First-principles data

r²SCAN predicts that Hf$_3$Ir$_2$PdAl$_3$ [P$\bar{6}$2m] has an unscreened free-electron (Drude) plasma energy of 3.49 eV, a lowest of the three principal unscreened plasma energies of 1.72 eV, a lowest volume plasmon energy E$_p$ of 17.74 eV, a solar-weighted absorptance of an optically thick sample of 45 %, a T$_{vis}$ of a 10 nm film of 21 % and a spectral width of the hyperbolic regime of 0.24 eV.
r²SCAN gives Zr$_8$Pd$_3$In [P4/mmm] an unscreened free-electron (Drude) plasma energy of 3.64 eV, a lowest of the three principal unscreened plasma energies of 2.78 eV, a lowest volume plasmon energy E$_p$ of 14.32 eV, a plasmonic quality factor −ε$_1$/ε$_2$ at 633 nm of 0.11, a solar-weighted absorptance of an optically thick sample of 39 % and a T$_{vis}$ of a 10 nm film of 18 %.
r²SCAN gives La$_3$Rh$_7$Ge$_2$ [R$\bar{3}$m] an unscreened free-electron (Drude) plasma energy of 2.87 eV, a lowest of the three principal unscreened plasma energies of 2.56 eV, a lowest volume plasmon energy E$_p$ of 10.53 eV, a plasmonic quality factor −ε$_1$/ε$_2$ at 633 nm of 0.23, a solar-weighted absorptance of an optically thick sample of 38 % and a T$_{vis}$ of a 10 nm film of 21 %.
r²SCAN predicts that Y2Ni4PdAs3 [P-4m2] has an unscreened free-electron (Drude) plasma energy of 3.44 eV, a lowest of the three principal unscreened plasma energies of 2.13 eV, a lowest volume plasmon energy E$_p$ of 16.53 eV, a solar-weighted absorptance of an optically thick sample of 45 %, a T$_{vis}$ of a 10 nm film of 31 % and a spectral width of the hyperbolic regime of 0.00 eV.
r²SCAN predicts that Pt3O4 [Pm-3n] has an unscreened free-electron (Drude) plasma energy of 3.33 eV, a lowest volume plasmon energy E$_p$ of 1.88 eV, a spectral width of the transmission window above the plasmon of 0.00 eV, a solar-weighted absorptance of an optically thick sample of 46 %, a T$_{vis}$ of a 10 nm film of 53 % and an absorptive part ε$_2$ of the interband dielectric function averaged from 800 to 2500 nm of 30.
r²SCAN predicts that TaCo$_3$ [I4/mmm] has an unscreened free-electron (Drude) plasma energy of 3.36 eV, a lowest of the three principal unscreened plasma energies of 3.17 eV, a lowest volume plasmon energy E$_p$ of 17.01 eV, a solar-weighted absorptance of an optically thick sample of 41 %, a T$_{vis}$ of a 10 nm film of 12 % and a spectral width of the hyperbolic regime of 0.00 eV.
r²SCAN predicts that Mg$_3$In$_{13}$ [P4/mmm] has an unscreened free-electron (Drude) plasma energy of 7.53 eV, a lowest of the three principal unscreened plasma energies of 6.94 eV, a lowest volume plasmon energy E$_p$ of 11.24 eV, a plasmonic quality factor −ε$_1$/ε$_2$ at 633 nm of 3.3, a solar-weighted absorptance of an optically thick sample of 9 % and a T$_{vis}$ of a 10 nm film of 15 %.
r²SCAN predicts that Sr2Mg17 [P63/mmc] has an unscreened free-electron (Drude) plasma energy of 3.64 eV, a lowest of the three principal unscreened plasma energies of 3.51 eV, a lowest volume plasmon energy E$_p$ of 10.37 eV, a plasmonic quality factor −ε$_1$/ε$_2$ at 633 nm of 1.6, a solar-weighted absorptance of an optically thick sample of 19 % and a T$_{vis}$ of a 10 nm film of 24 %.
r²SCAN gives Ca$_3$RhZn [Pmmn] an unscreened free-electron (Drude) plasma energy of 3.83 eV, a lowest of the three principal unscreened plasma energies of 2.82 eV, a lowest volume plasmon energy E$_p$ of 9.65 eV, a plasmonic quality factor −ε$_1$/ε$_2$ at 633 nm of 0.44, a solar-weighted absorptance of an optically thick sample of 39 % and a T$_{vis}$ of a 10 nm film of 38 %.
r²SCAN gives LaPt$_3$Al$_2$ [P6/mmm] an unscreened free-electron (Drude) plasma energy of 5.75 eV, a lowest of the three principal unscreened plasma energies of 3.74 eV, a lowest volume plasmon energy E$_p$ of 12.30 eV, a plasmonic quality factor −ε$_1$/ε$_2$ at 633 nm of 0.31, a solar-weighted absorptance of an optically thick sample of 39 % and a T$_{vis}$ of a 10 nm film of 39 %.
r²SCAN predicts that BaSrCu2Sn4 [Amm2] has an unscreened free-electron (Drude) plasma energy of 4.13 eV, a lowest of the three principal unscreened plasma energies of 2.38 eV, a lowest volume plasmon energy E$_p$ of 11.69 eV, a solar-weighted absorptance of an optically thick sample of 46 %, a T$_{vis}$ of a 10 nm film of 30 % and a spectral width of the hyperbolic regime of 0.00 eV.
r²SCAN predicts that Rh$_6$IrPd [P4/mmm] has an unscreened free-electron (Drude) plasma energy of 7.14 eV, a lowest of the three principal unscreened plasma energies of 6.29 eV, a lowest volume plasmon energy E$_p$ of 8.95 eV, a plasmonic quality factor −ε$_1$/ε$_2$ at 633 nm of 1.2, a solar-weighted absorptance of an optically thick sample of 16 % and a T$_{vis}$ of a 10 nm film of 10 %.
r²SCAN predicts that CaPdSn [P-62m] has an unscreened free-electron (Drude) plasma energy of 4.02 eV, a lowest of the three principal unscreened plasma energies of 3.65 eV, a lowest volume plasmon energy E$_p$ of 12.74 eV, a plasmonic quality factor −ε$_1$/ε$_2$ at 633 nm of 0.26, a solar-weighted absorptance of an optically thick sample of 42 % and a T$_{vis}$ of a 10 nm film of 32 %.
r²SCAN gives IrPtGe$_6$S$_2$ [P$\bar{1}$] an unscreened free-electron (Drude) plasma energy of 2.99 eV, a lowest of the three principal unscreened plasma energies of 2.12 eV, a lowest volume plasmon energy E$_p$ of 18.77 eV, a solar-weighted absorptance of an optically thick sample of 54 %, a T$_{vis}$ of a 10 nm film of 21 % and a spectral width of the hyperbolic regime of 0.00 eV.
r²SCAN gives Fe6IrPt [P4/mmm] an unscreened free-electron (Drude) plasma energy of 5.58 eV, a plasmonic quality factor −ε$_1$/ε$_2$ at 633 nm of 0.21, a solar-weighted absorptance of an optically thick sample of 37 %, a T$_{vis}$ of a 10 nm film of 24 %, a spectral width of the hyperbolic regime of 0.00 eV and an absorptive part ε$_2$ of the interband dielectric function averaged from 800 to 2500 nm of 37.
r²SCAN predicts that ZnGa5Al2 [P-1] has an unscreened free-electron (Drude) plasma energy of 10.69 eV, a lowest of the three principal unscreened plasma energies of 10.21 eV, a lowest volume plasmon energy E$_p$ of 14.27 eV, a plasmonic quality factor −ε$_1$/ε$_2$ at 633 nm of 3.4, a solar-weighted absorptance of an optically thick sample of 7 % and a T$_{vis}$ of a 10 nm film of 8 %.